Calculated properties

* transition state 2 for aqueous-phase rupture of the Si–N bond by F⁻ in a Si(NH₂)₃-NHCH₃ cluster representing SiCN, 3 further explicit waters, etchant at 1 mol/L, associative path; at this point: H transfer: B3LYP-D4/C-PCM length of the Si–N bond to the leaving group 1.907 Å, imaginary frequency magnitude 959 cm^-1
* monoclinic HfO₂ (space group P2₁/c), substitutional Sc impurity at the Hf site, net magnetization 2 μB (q = +1), 1 μB (q = 0): HISS + one-dimensional multiphonon theory with HSE06 coupling (remark: the same atoms are lower as another defect; the host also self-traps holes; from an extrapolated curve; such values missed their lab check badly, and real capture can be far faster) direct MPE hole capture cross section at 300 K (initial charge 0) 2.4e-15 cm²
* amorphous indium gallium zinc oxide with an atomic ratio of In:Ga:Zn = 2:3:1, In atom (bonded to 6 O at 2.08 to 2.40 Å), quenched sample no. 1, free of defects: r2SCAN with semicore states (remark: such values missed their lab check, which had only other elements; a learned potential made the glass) ¹¹⁵In quadrupole coupling C_Q (eQV_zz/h) 357 MHz
* reactant complex of the gas-phase oxidative addition Ir(MeCp) + HCl → IrH(MeCp)Cl, multiplicity = 3: ωB97M-V//ωB97X-D3(BJ) (remark: not checked against measurements; strong spin-orbit coupling is left out) enthalpy relative to the separated reactants at 298 K -83.7 kJ/mol
* NiAl (space group Pm3̄m), freestanding 1.86-nm-thick (100)-oriented thin film, 13 atomic planes, top and bottom surfaces terminated by aluminum: DFT (r2SCAN) N(EF) 0.450 states/(eV atom)
* ZrO2 (space group Pca21), Bi on Zr's site: hybrid DFT (HSE06) nearest-neighbour Bi–O distance, charge state +1 2.04 Å, bismuth displacement from the lattice site in the +1 charge state 0.05 Å, nearest-neighbour Bi–O distance, charge state -1 2.19 Å, bismuth displacement from the lattice site in the -1 charge state 0.09 Å
* (0001) face of beta-Si₃N₄ bearing 6.0 NH₂ and 6.0 NH species per square nanometre, O atom (bonded to N of the surface; accepting 2 H bonds from N) of adsorbed atomic O, coverage = 0.67/nm2: HSE06 ΔSCF on r2SCAN+rVV10 geometries (remark: not checked against measurements; at best metastable, as a reacted form is lower) XPS chemical shift of O 1s vs. O bonded to 2 H in H₂O(g) -5.38 eV
* F_O in amorphous In-Ga-Zn-O (In:Ga:Zn = 10:1:1), site mean: hybrid DFT (HSE06) (remark: a learned potential made the glass; not checked against measurements; the sites that gave a value needn't be typical) ΔE for filling V_O with ½F₂ (q = 0 → +1, EF = E_CBM, negative if favorable) -4.65 eV
* oxygen interstitial in low-density a-InGaZnO₄ with a density of 5.24 g cm⁻³, site giving a peroxo group in the 0 state, bound through one O to two In at 2.14 and 2.15 Å and through the other to Zn at 2.04 Å and In at 2.28 Å: DD-PBE0 (remark: a learned potential made the glass; not checked against measurements, and a related check on crystals missed; one site in one model; includes a lasting rearrangement of the glass) (0/-2) charge transition level below the CBM 1.74 eV, (0/-2) charge transition level above the VBM 1.99 eV
* dissociative electron attachment to gas-phase ZrCl₃(OAc) yielding ZrCl₂(OAc)⁻ + Cl: r2SCAN-D4//ωB97X-D3(BJ) (remark: not checked against measurements; a ground state's spin is unsure) thermodynamic threshold energy at 0 K 3.87 eV
* TiC (space group Fm3̄m), Cu diffusing interstitially: DFT (r2SCAN) Q_Bader(Cu), lowest-energy state -0.49 e, local magnetic moment on Cu in the most stable configuration 0.0 Bohr magnetons, relaxation volume Ω_rel of the lowest-energy state 16.4 Å³, shortest Cu–C interatomic distance in the most stable configuration 1.99 Å, shortest Cu–Ti interatomic distance in the most stable configuration 2.36 Å
* removal of one oxygen atom from an isolated TiOI molecule to leave TiI: PBE0-D3(BJ)//ωB97X-D3(BJ) (remark: not checked against measurements) BDE(0 K) 6.82 eV
* W (space group Im3̄m), bound vacancy–oxygen pair, O adjacent to 5 W: RPBE on rescaled r2SCAN geometries (remark: not checked against measurements) binding energy of interstitial oxygen to the vacancy excluding ZPE (positive for attraction) 3.06 eV, vacancy trap binding energy for the oxygen interstitial (attraction positive, r2SCAN ZPVE included) 3.10 eV
* SiO₂ (amorphous, dried, strained exposed Si, 1.4 free OH/nm²), AsH3 adsorbed, 10 Pa gas pressure, 1.45 nm² cell: transition-state theory on optB88-vdW//r2SCAN+rVV10 (remark: not checked against measurements; one patch of a glass that a learned potential made; the slab has a lower form) common logarithm of the fraction of sites occupied by the intact molecule at equilibrium at 250 °C, disregarding reactions -7.9
* Co substituting for Al at the Σ3 (111)[11̄0] symmetric tilt grain boundary in RhAl with the CsCl structure, areal solute density 1/0.61 nm⁻²: RPBE (remark: not checked against measurements) min E_seg vs. substitutional solute in bulk RhAl (E_seg < 0: segregation favored) -0.18 eV
* solid W(C4H6)3 (C4H6 has SMILES C=CC=C), ordered model of a disordered molecular solid, space group P63/m, 2 formula units in the primitive cell, assumed isostructural with the molybdenum analog: r2SCAN+rVV10//rev-vdW-DF2 (remark: the same calculation in rev-vdW-DF2 missed its lab check on differences between like compounds; melting and decomposition are ignored) base-10 logarithm of the vapor pressure in Pa at 25 °C -2.2, base-10 logarithm of the vapor pressure in Pa at 75 °C 0.1, base-10 logarithm of the vapor pressure in Pa at 125 °C 1.9, base-10 logarithm of the vapor pressure in Pa at 175 °C 3.3, sublimation temperature at 1 Torr vapor pressure 405 K
* bare Ru(0001), ordered monolayer of the thiol C7H8S (R-SH → RS* + ½ H2, R = benzyl), 4.54 molecules per nm², 2 per cell: rev-vdW-DF2 (remark: not checked against measurements) per-molecule reaction energy ΔEr (from the uncoated surface and gaseous reactant, ΔEr < 0 favorable) -2.45 eV, energy change per unit area on reaction of the gas with the uncoated surface (negative if energy is released) -11.1 eV/nm², bare-surface work function Φ0 5.33 eV
* HfF₄(100), ligand transfer F* + SOCl2 → Cl* + SOFCl, which hands Cl to a top Hf atom (originally bonded to 6 F), surface area of 1.52 nm² per cell: RPBE//r2SCAN+rVV10 (remark: r2SCAN+rVV10 missed its lab check on barriers; a higher saddle may lie on the way; a lower path may exist) activation barrier relative to the adsorbed state 0.88 eV, transition-state energy vs. reactants at infinite separation 1.12 eV, backward barrier from the adsorbed product state 0.16 eV, maximum energy climb along the path through desorption, from any state to a later one 1.12 eV
* CsCl-type RuAl, substitutional Mo impurity at the Ru site: DFT (PBEsol) (remark: not checked against measurements) trace of the relaxation volume tensor 3.7 Å³, rate of change of formation energy with (001) in-plane biaxial tensile strain -54 meV/%, dE_f/dε (uniaxial stress ∥ [100], tensile ε > 0) -18 meV/%
* gaseous SnFBr, name: bromofluorotin: binary-encounter-Bethe (BEB) theory on Hartree-Fock orbitals with an ωB97M-V threshold (remark: not checked against measurements) ionization rate constant Kiz for Maxwellian electrons at Te = 2 eV 2.6e-16 m³/s, ionization rate constant Kiz for Maxwellian electrons at Te = 3 eV 2.1e-15 m³/s, ionization rate constant Kiz for Maxwellian electrons at Te = 5 eV 1.4e-14 m³/s, ionization rate constant Kiz for Maxwellian electrons at Te = 10 eV 6.6e-14 m³/s
* reaction SiH3CH3* → CH3* + SiH3* on Si-terminated IrSi(011) (axes b < a < c) precovered with 3.2 (Cp) per nm², in-plane cell area 1.57 nm²: RPBE//rev-vdW-DF2 (remark: only an estimate, as no saddle converged; the reactant is unbound in this method, so this means little) Ea from the adsorbed reactant 3.21 eV
* 4H-SiC, substitutional Cd impurity at the Si site, 4H polytype, Si(h) site, q = -2, no phonon-carrier scattering, defect concentration 1×10²⁰ cm⁻³: r2SCAN + T-matrix and Boltzmann transport (remark: this method missed its lab check on dopants that give free carriers; the defect's scattering is probably a little low) average defect scattering rate of 2 THz phonons from the force-constant difference alone 0.074 ns⁻¹, average defect scattering rate of 3 THz phonons from the force-constant difference alone 0.41 ns⁻¹, average defect scattering rate of 4 THz phonons from the force-constant difference alone 1.6 ns⁻¹, average defect scattering rate of 6 THz phonons from the force-constant difference alone 27 ns⁻¹, average defect scattering rate of 8 THz phonons from the force-constant difference alone 140 ns⁻¹, average defect scattering rate of 12 THz phonons from the force-constant difference alone 75 ns⁻¹
* clean Rh(111) surface, surface Rh atom (bonded to H and 9 Rh; level with the adsorbate-free surface's top heavy atom; one of 3 alike) beside the adsorbed product of the step N2H4 → NHNH2* + H* (N2H4 dissociates at a bond to H), coverage = 1.01/nm2: r2SCAN on r2SCAN+rVV10 geometries (remark: the product may have lower forms) ground-state Bader charge of Rh -0.01 e, q_Bader(Rh) with the core hole (hole charge included) -0.13 e
* InF₃(011̄2), ligand transfer F* + Hhfac → hfac* + HF, which hands hfac to a top In atom (originally bonded to 6 F), surface area of 1.17 nm² per cell: rev-vdW-DF2//r2SCAN+rVV10 (remark: not checked against measurements; the product has a lower form) reaction energy at infinite separation of both reactants and products 0.56 eV, energy change on desorption of the gaseous product 1.04 eV